Simulation summary

MgCdZnSnS4 (I-4) by HSE06 hybrid DFT -> cell parameter a 5.963 Å, lattice constant c 11.26 Å, crystallographic density Dx 3.724 g/cm3, nearest-neighbor distance averaged over all atoms 2.452 Å
Zr2PdSi2 (Immm), uniaxial [010] strain of +3% by PET-MAD-S 1.6 (machine-learned potential) -> energy difference ΔE with respect to the unstrained lattice 7.932 meV atom⁻¹, uniaxial normal stress (compression negative) 5.001 GPa
Mn16SnGe (C2/m), +2.4% uniaxial strain along [010] by r2SCAN meta-GGA -> cell parameter a 8.309 Å, b 7.737 Å, lattice constant c 6.959 Å, crystallographic density Dx 8.741 g/cm3, nearest-neighbor distance averaged over all atoms 2.329 Å, minimum distance from Ge to its nearest neighbors 2.558 Å
TiRuRhAl (F-43m), +2.4% biaxial strain in the (110) plane by r2SCAN meta-GGA -> average volume per atom 14 A^3/atom